Simulation summary

GFN1-xTB (tight binding) gives AsB4P3 (I-42m) a vt (polycrystal) of 6.094 km/s and a Debye temperature ΘD from the average sound velocity of 866.4 K.

r2SCAN gives Cd2HgTe5Zn2 (R3m) (R3m-ordered, unlike-pair fraction 40%) a theoretical Eg of 0.7 eV.

SCAN predicts that Ca2N2S (C2/c) has a density of states within about 0.2 eV of the Fermi energy of 0.477 states/eV per atom.

evGW@r²SCAN gives NiMoF6 (R-3) (+2.4% uniaxial strain along [0001]) a theoretical smallest valence-to-conduction band gap at the same k-point of 4.528 eV.

r2SCAN gives LaOTe (Cmce) (remark: doubtful) a n(589 nm) of 3.179 and an imaginary part of the refractive index at 589 nm of 1.660.

PBEsol gives Ti2Cl3Br3 (Amm2) (remark: doubtful: the gap is so narrow that the bands may be crossed or inverted) a theoretical smallest valence-to-conduction band gap at the same k-point of 0.049 eV.

PET-OMAD-S (machine-learned potential) gives C2KRb (P-1) a vt (polycrystal) of 1.768 km/s and a Debye temperature ΘD from the average sound velocity of 196.5 K.

r2SCAN gives CuNbPd6 (Amm2) ((010) plane strained biaxially by +2%) a volume of 15 Å³ per atom.

PBEsol gives LaMnSb2 (P4/nmm) a volume of 25 Å³ per atom.

MACE-MPA-0+D3(BJ) (machine-learned potential) predicts that InGa3Al4Se8 (P3m1) has an elastic stiffness coefficient c44 of 12.87 GPa and a Poisson's ratio νH in the Hill approximation of 0.265.

r2SCAN gives LaMg2O6Ta (R-3) (uniaxially strained by +3% along [11-20], zero transverse strain) a theoretical smallest valence-to-conduction band gap at the same k-point of 4.626 eV.

HSE06+D3 gives C7H8N4S (P2_1) a minimum distance from N to its nearest neighbors of 1.024 angstrom and a maximum first-shell N–neighbour separation r_max of 1.447 angstrom.

HSE06 gives RbBeP (P63/mmc) a volume of 22 Å³ per atom.

r2SCAN gives MoCoGaC (P-6m2) a volume of 12 Å³ per atom.

PBEsol gives CoMoTa6W4 (Imm2) a density of states within about 0.4 eV of the Fermi energy of 0.645 states/eV per atom.

vdW-DF-C09 gives F4Si (C2/c) ((001) plane strained biaxially by -1%) a theoretical Eg of 7.4 eV.

PBEsol predicts that Ge2IrLiO6 (R3) has an elastic stiffness coefficient c44 of 78.80 GPa, a Poisson's ratio νH in the Hill approximation of 0.288, a longitudinal wave speed cL in a polycrystal of 5.961 km/s, a vt (polycrystal) of 3.255 km/s and a Debye temperature ΘD from the average sound velocity of 506.8 K.

HSE06 gives BeCd3Te4 (I-42m) a cell length a of 6.329 angstrom, a unit-cell edge length c of 12.58 angstrom, a theoretical density of 5.646 g cm⁻³, a ⟨dNN⟩ of 2.604 angstrom, a minimum distance from Cd to its nearest neighbors of 2.826 angstrom and a maximum first-shell Cd–neighbour separation r_max of 2.857 angstrom.

PET-OMat-S (machine-learned potential) predicts that ZrFeCoIn (F-43m) (remark: without LO-TO splitting) has an ω_max(Γ) of 218 1/cm.

MACE-MPA-0 (machine-learned potential) gives BeCdHgS3 (P3m1) a volume of 22 Å³ per atom.

SG4 predicts that V7Zn (I4/mmm) has a theoretical Eg of 0.0 eV.

HSE06 predicts that HfNb3Pt8 (Immm) has a formation enthalpy of -1.0 eV/atom.

PBEsol gives YPd (Pnma) a Debye temperature ΘD from the average sound velocity of 240.6 K.

PBEsol gives CGaMo2 (P-6m2) a volume of 13 Å³ per atom.

HSE06 gives double perovskite AlNbO6Sr2 (uniaxially strained by +3.6% along [111], zero transverse strain) an electron band mass of 0.91 m_e.

r2SCAN gives GeO8SiTi2 (I-4m2) a volume of 10 Å³ per atom.

r2SCAN predicts that CuPt2 (Fd-3m) has a cell length a of 7.296 angstrom, a theoretical density of 15.52 g cm⁻³ and a ⟨dNN⟩ of 2.728 angstrom.

HSE12s predicts that GaMn6Si5Zr (P-6m2) has a density of states within about 0.4 eV of the Fermi energy of 0.291 states/eV per atom, a degree of spin polarisation around EF of -24.12 % and a largest local spin magnetic moment μ_spin of 4.141 Bohr magnetons.

LDA predicts that PbRb2Sb2 (Ibam) has a formation enthalpy of -0.3 eV/atom.

vdW-DF-cx gives hcp Pt a density of states within about 0.2 eV of the Fermi energy of 1.775 states/eV per atom.

PET-OMAD-S (machine-learned potential) gives Ag2Li7Mg5Ni4 (Cm) ((001) plane strained biaxially by -0.5%) an E_strain of 0.248 meV/atom and an average in-plane normal stress (+ tensile, − compressive) of -0.535 GPa.

PBEsol predicts that InB3N4 (Cm) has a volume of 9 Å³ per atom.